Simulation summary

compound; functional; remark; result
glassy Si67C33 (2.376 g/cc); r2SCAN+rVV10; a learned potential made the glass; "harmonic heat capacity (500 K) 0.938 J/(g K); harmonic heat capacity (600 K) 0.981 J/(g K)"
a-Co79Si10B11 (at.%); DFT (r2SCAN); a learned potential made the glass; density 8.14 g/cm³